Simulation summary

In5CoLa (P4/mmm, #123); PBEsol; V/N 23 Å³ per atom
Cu2W3Ta (Cmmm, #65); r²SCAN; D(E) averaged from about 0.2 eV below to about 0.2 eV above E_F 0.658 states/eV per atom
Pt3In (I4/mmm), +2.4% uniaxial strain along [110]; r²SCAN; average transverse strain -0.918 %
Sn2CdPbSe4 (P2, #3); PBEsol; ΔH_f -0.5 eV per atom